Computed values

According to HSE06 hybrid DFT, a neutral missing selenium atom in ordered CdS0.75Se0.25 in Pm (32-atom supercell) has an average outward movement of the atoms coordinating the defect site of -0.254 Å and a max. displacement of host atoms of 0.702 Å.
At the HSE06 hybrid DFT level, a neutral silicon-on-germanium antisite defect (site 1 of 2) in Ge2N8Si3Zr in Cc (28-atom supercell) shows an average outward movement of the atoms coordinating the defect site of -0.081 Å and a max. displacement of host atoms of 0.096 Å.
According to DFT (PBEsol), CuZn3Ga in Cmcm has a min. optical phonon freq. at Γ (imag. as negative) of 51.91 cm⁻¹.
According to r2SCAN meta-GGA, the (100) surface of Sb2Sr2Zn in Cmc21 (6.9 Å thick film) has an average nearest-neighbor distance of 2.874 Å, a film thickness (nucleus to nucleus) of 5.045 Å and a min. internuclear distance of 2.619 Å.
At the DFT (PBEsol) level, a neutral missing iron atom in FeTa4Zn in P4/mcc (24-atom supercell) shows a D(E) averaged from about 0.4 eV below to about 0.4 eV above E_F of 1.039 states/eV per atom.
According to DFT (PBEsol), a neutral missing oxygen atom (site 1 of 3) in ferrous sulfate in Pmn21 (24-atom supercell) (remark: not the ground state; doubtful) has a theoretical largest E_g near the Fermi energy of 0.980 eV.
According to rVV10, a neutral missing selenium atom (site 8 of 8) in Se8Ta3W in Cm (relative to the pure elements, supercell of 36 atoms) has a defect formation enthalpy ΔH_f of 2.17 eV.
At the rMS-RPBEl level, niobium-site calcium (3-fold site) in hexagonal perovskite Ba5Nb4O15 (1 out of 4) (remark: doubtful) shows a theoretical largest E_g near the Fermi energy of 1.040 eV. Experimentally, undoped Ba5Nb4O15 (layered perovskite, P-3m1) has a band gap of 3.85 eV.
According to HSE06 hybrid DFT, a neutral missing oxygen atom in δ-NOTa (30-atom supercell) has a theoretical largest E_g near the Fermi energy of 1.917 eV and a theoretical E_LUMO − E_HOMO of 0.734 eV. When undoped NOTa (P21/c) is measured, the band gap is 2.5 eV (approximate value).
According to PBEsol+DMFT, Al6Cu3LiNi2Y6 in P-6 has a largest long-lived d-shell local moment in the paramagnetic state of 0.042 μ_B, a maximum short-time (τ = 0) d-shell moment of 0.989 μ_B and a quasiparticle mass enhancement 1/Z of 1.025.
According to DFT (PBEsol), CaZnAsH in R-3m has a K_0 of 59 GPa.
According to rVV10, Br substituting for Se (6-fold site) in As8Se3 in R-3m (1 in 12) has a lattice constant a of 3.860 Å, a c of 62.22 Å, a ⟨d_NN⟩ (dopant site, 6-fold coordination) of 3.021 Å and a volumetric strain based on volume per atom of 1.730 %.
According to HSE06 hybrid DFT, the (010) surface of Sc2Mn2Ga2C in C2/m (6.6 Å film) has a D(E) averaged from about 0.2 eV below to about 0.2 eV above E_F of 0.346 states/eV per atom, a spin polarization around the Fermi energy of 33.46 % and a maximum local spin moment of 3.533 μ_B.
According to HSE06 hybrid DFT, the (11-20) surface of lanthanum platinum bismuthide in P63mc (4.7 Å thick film) has a valence band maximum below the vacuum level of 4.11 eV.
According to r2SCAN meta-GGA, Fe substituting for Mn in Mn2VPO7 in Cm (1 in 8) has a lattice constant a of 6.430 Å, a unit-cell edge length b of 8.573 Å, a c of 4.795 Å, a ⟨d_NN⟩ (dopant site, 6-fold coordination) of 2.123 Å and a volumetric strain based on volume per atom of -0.409 %.
At the HSE06 hybrid DFT level, sulfur-site carbon in rocksalt scandium monosulfide in Fm-3m (1 out of 16) shows a substitutional energy of 1.61 eV.
At the HSE12s level, Al3Hf3IrSi2 in P31m shows a D(E) averaged from about 0.4 eV below to about 0.4 eV above E_F of 0.472 states/eV per atom.
According to MACE-MPA-0+D3(BJ) (machine-learned potential), Sb4O7 in P-1 has a heat of formation of -1.56 eV per atom.
At the DFT (PBEsol) level, the (001) surface of CoS2Cl2 in C2/m (7.0 Å film) shows a vacuum work function of 5.82 eV.
At the DFT-LDA level, BeHg3S2Te2 in Cmm2 (remark: doubtful: it includes the strain energy of another functional's geometry) shows a formation energy referenced to the P-43m phases of BeHg3Te4 and BeHg3S4 of 33.00 meV/atom.
At the HSE06 hybrid DFT level, the (10-10) surface of Ag2InO4Sc in P-3m1 (8.4 Å thick film) shows a theoretical minimum vertical band gap of 2.743 eV.
According to DFT (PBEsol), the (010) surface of Pb5SSe3Te in Cm (6.5 Å film) has an EA of 4.05 eV.
At the SOGGA level, Ti substituting for Bi in BiInO3 in R3c (1 in 8) shows a theoretical largest E_g near the Fermi energy of 2.450 eV and a theoretical E_LUMO − E_HOMO of 0.000 eV.
At the DFT (PBEsol) level, zinc-site gallium in BaSr4Zn in P4/mmm (1 out of 4) (remark: doubtful) shows a substitutional energy of -0.52 eV.
According to HSE06 hybrid DFT, the (100) surface of Sc5SeS5 in C2/m (5.5 Å film) has a vacuum work function of 3.27 eV.
At the rev-vdW-DF2 level, a neutral missing phosphorus atom (site 4 of 4) in Al4InP4Sb in R3m (relative to the pure elements, supercell of 40 atoms) (remark: doubtful: it includes the strain energy of another functional's geometry) shows a defect formation enthalpy ΔH_f of 3.08 eV.
According to r2SCAN meta-GGA, the (11-20) surface of Ni5Pd in P-6m2 (6.3 Å thick film) has a theoretical bandgap of 0.00 eV.
According to DFT (PBEsol), tetragonal O3SnTi has a G_H of 38.73 GPa, a Hill-averaged Young's modulus of 99.29 GPa, an elastic stiffness coefficient c11 of 198.3 GPa, an elastic stiffness coefficient c12 of 89.21 GPa, an elastic stiffness coefficient c13 of 60.39 GPa and an elastic stiffness coefficient c33 of 55.23 GPa.
According to r2SCAN meta-GGA, Pt3Si in Pnma has a lattice constant a of 5.660 Å, a unit-cell edge length b of 7.572 Å and a c of 5.539 Å.
According to HSEsol, Bi4EuMg2Sr in Cmcm has a total magnetic moment per atom of 0.87 Bohr magnetons per atom.
At the DFT (PBEsol) level, Bi substituting for Te in Cs2PdSeTe in Cm (1 in 7) shows a substitutional energy of 1.59 eV.
According to AM05, aluminum-site lead in AlNO2Zn2 in Cmc21 (1 out of 6) has a theoretical largest E_g near the Fermi energy of 0.815 eV and a theoretical E_LUMO − E_HOMO of 0.000 eV.